{"formula": "amorphous indium zinc oxide with an atomic In:Zn ratio of 5:1", "case": "O atom (bonded to 2 In and 2 Zn at 2.02 to 2.36 Å), defect-free, melt-quenched sample 6", "xc": "HSE06 on r²SCAN geometries", "remark": "such values missed their lab check; a learned potential made the glass; the sign means little, as η is near 1", "¹⁷O NMR quadrupolar coupling parameter C_Q [MHz]": -3.38}
{"formula": "zinc-blende boron phosphide", "sg": "F-43m", "case": "Mn(i) defect", "xc": "DD-RSH-CAM", "remark": "a lower state may be missing; this method missed its lab check on levels", "zero-phonon transition energy for electron capture by the q = +2 defect [eV]": 1.26, "reorganization energy for electron capture by the q = +2 defect [eV]": 0.12, "average phonon energy for electron capture in charge state +2 [meV]": 62, "Huang–Rhys factor (lower bound) for electron capture in the +2 charge state": 1.9, "classical electron capture barrier for charge state +2 [eV]": 2.84, "peak photon energy emitted if electron capture by the +2 charge state is radiative [eV]": 1.14}
{"formula": "GaN(0001), with OH on three in four of the top Ga atoms and H2O on the rest", "case": "reaction O-H* + SiH3(NiPr2) → O-SiH3* + HNiPr2 (first ligand exchange), 1.05 nm² cell", "xc": "RPBE//r²SCAN+rVV10", "remark": "not checked against measurements; other bonds change too; the polar slab has an unscreened field", "ΔE_rxn from the separated reactants to the separated products [eV]": -0.35, "energy change from separated reactants to products still adsorbed on the surface [eV]": 0.12, "E_des (product) [eV]": -0.48}
{"formula": "m-hafnium oxide", "case": "(Ta(Hf) + Ca(Hf)) complex, charge 0, spin 1/2, about C1 symmetry, nucleus: Ca with 7 O at 2.25 to 2.37 Å, part of the defect, 2.35 Å from the atom with the most spin", "xc": "PBEsol on HSE06 geometries", "remark": "this charge is never the stable one", "calcium-43 NQCC [MHz]": -3.03, "integrated spin magnetization in the atom's Voronoi volume [electrons]": 0.015}
{"formula": "wurtzite AlN", "sg": "P63mc", "case": "Ge on Al's site next to a vacancy of N, charge -2, atom: Al with 3 N at 1.88 to 1.91 Å and 1 Ge at 2.36 Å, 2.4 Å from the defect", "xc": "PBEsol ΔSCF on r²SCAN geometries", "remark": "such values missed their lab check, which had only other elements", "Al 2p XPS chemical shift relative to the defect-free host [eV]": -1.51}
{"formula": "Zr adatom on Mo(100)", "xc": "GGA-PBEsol", "remark": "the same calculation in r2SCAN+rVV10 missed its lab check on metal adatoms", "adsorption energy referenced to the isolated gas-phase atom (negative if bound) [eV]": -7.588}
{"formula": "Sb at the Mo(001)/TiN(001) coincidence interface", "case": "Mo-site substitutional solute 1.8 Å off the interface plane, 1 solute per 0.79 nm², 8:9 surface-cell ratio, 45° in-plane rotation, TiN under -0.7% and -0.7% strain", "xc": "r²SCAN", "remark": "not checked against measurements; an idealized interface, with no sites tried inside the TiN", "segregation energy relative to a substitutional site in bulk Mo (negative = favorable segregation) [eV]": -1.55}
{"formula": "(110)-oriented RuO2 with a clean surface", "case": "etch step *Ru + *OH + HCl(g) → *Ru-Cl + H2O(g) (HCl turning OH into H2O; once the site has reacted with 1 HCl), simulation cell with a 1.18 nm² cross-section parallel to the surface", "xc": "r²SCAN+rVV10", "remark": "not checked against measurements; a better way to the gas may need less; no saddle was found; r2SCAN+rVV10's magnetism here may be an artefact", "overall barrier including desorption (largest rise from any state to a later one) [eV]": 2.48}
{"formula": "bare Ir(111)", "case": "band of the antisymmetric C-H stretch of CH3 bonded to Si (6 modes per cell) at the reacting site before the step Cl* + SiMe3* → SiMe3Cl (earlier: SiMe3Cl dissociates at its bond to Cl), 1.0 nm² cell", "xc": "r²SCAN+rVV10", "remark": "not checked against measurements", "surface-normal component of the infrared intensity per cell [km/mol]": 29}
{"formula": "amorphous InGaZnO4 with 6.9 OH groups/nm²", "case": "surface Ga atom (bonded to 4 O, and to O of the adsorbate; 2.3 Å below the adsorbate-free surface's top heavy atom) beside the adsorbed product of the step O-GaEt2* + H2O → O-GaEt(OH)* + C2H6 (earlier: GaEt3 binds at O-H and loses Et as C2H6), surface coverage 0.86 nm⁻²", "xc": "r²SCAN ΔSCF on r²SCAN+rVV10 geometries", "remark": "its lab check passed, but had no case like this; one small patch, and a learned potential made the glass; the surface is metastable, as it has a lower form; the product may have lower forms", "gallium 2p3/2 core-electron binding energy shift (ΔCEBE) from the same level in the substrate [eV]": 0.22, "initial-state contribution to the Ga 2p3/2 core-level shift relative to the substrate peak [eV]": -0.02, "screening component of the substrate-referenced gallium 2p3/2 binding-energy shift [eV]": 0.24}
{"formula": "cubic gallium arsenide", "case": "(Sn(Ga) + Si(As)) complex, charge 0, atom: As with 3 Ga at 2.45 to 2.47 Å and 1 Sn at 2.61 Å, 2.6 Å from the defect", "xc": "r²SCAN ΔSCF", "remark": "such values missed their lab check; one k-point can split like atoms by about 0.3 eV", "As 3d XPS chemical shift relative to the defect-free host [eV]": 0.17, "initial-state contribution to the As 3d core-level shift relative to the perfect crystal [eV]": 0.21, "screening contribution to the As 3d binding-energy shift with respect to the pristine crystal [eV]": -0.04}
{"formula": "Si dangling bond (backed by three C) with N in place of the Si near the interface of SiO2 on the polar faces of 4H-SiC (model 3)", "case": "4H-SiC(0001) Si-face/SiO2, interface no. 1, 0.7 Å on the semiconductor side", "xc": "HSE", "remark": "one site in one model; shallow levels aren't counted", "q(E_F = E_VBM), 4H-SiC [e]": 1, "stable charge state for E_F at the 4H-SiC conduction band minimum [e]": 0.00}
{"formula": "polar orthorhombic (Pca21) HfO2 with Y on 6.25% of the cation sites and compensating vacancies on 1.56% of the O sites", "case": "(111) film at -1% biaxial strain, one quasi-random Hf30Y2O63 cell, uniform polarization reversal with the polar and spacer layers swapping roles", "xc": "r²SCAN", "remark": "the same calculation in r2SCAN+rVV10 missed its lab check; real films switch at far lower fields", "intrinsic coercive field from max. dE/dP along the path, forward switching [MV/cm]": 14.1, "intrinsic E_c from the steepest slope of the path (backward) [MV/cm]": 11.4}
{"formula": "amorphous In-Ga-Zn oxide (In:Ga:Zn = 1:2:1)", "case": "Zn atom (bonded to 3 O; to 4 O without the defect; 2.72 Å from the defect) at an O vacancy holding two H (charge 0; as two H on metals; the missing O was bonded to 2 Ga and 1 Zn; nearest metals Ga at 1.7 Å, Zn at 2.6 Å, Ga at 2.6 Å, Ga at 3.1 Å and Ga at 3.1 Å)", "xc": "HSE06 on r²SCAN geometries", "remark": "such values missed their lab check; a learned potential made the glass; includes a lasting rearrangement of the glass", "electric quadrupole interaction constant C_Q(⁶⁷Zn) [MHz]": 45.3}
{"formula": "W5Si3", "sg": "I4/mcm", "case": "W5Si3-type structure, in tension along [100], other stresses relaxed", "xc": "r²SCAN", "relative change in volume ΔV/V_0 under 1% tensile strain [%]": 0.4, "relative change in volume ΔV/V_0 under 2.5% tensile strain [%]": 1.1, "relative change in volume ΔV/V_0 under 5% tensile strain [%]": 2.1, "relative change in volume ΔV/V_0 under 7.5% tensile strain [%]": 3.1, "relative change in volume ΔV/V_0 under 10% tensile strain [%]": 4.1, "relative change in volume ΔV/V_0 under 12.5% tensile strain [%]": 5.2}
{"formula": "4H-SiC(0001), with one OH on each top Si atom", "case": "C atom (bonded to 3 H and N; one of 8 alike) of intact adsorbed Zr(NMe2)4, coverage 1.02 per nm²", "xc": "PBEsol ΔSCF on r²SCAN+rVV10 geometries", "remark": "its lab check passed, but had no case like this; an idealized termination; at best metastable, as a reacted form is lower", "C 1s core-level binding energy (CLBE, from the surface's pre-adsorption vacuum level, aligned to one measured peak) [eV]": 290.25, "carbon 1s core-electron binding energy shift (ΔCEBE) from the same level in the substrate [eV]": 2.38}